## I in place of one Ti atom 4.6 Å below the Si/Ti-terminated C54-TiSi2(131) surface, axes a < b < c
rev-vdW-DF2 results
remark: metastable, as a structure with a displaced host atom lies lower
height of I above the clean surface's top atoms: -4.57 Å
displacement of I from the lattice site: 0.58 Å
distance from I to the nearest Si: 2.54 Å
distance from I to the nearest Ti: 2.84 Å
Bader charge of I: -0.46 e
largest displacement of a host atom: 0.58 Å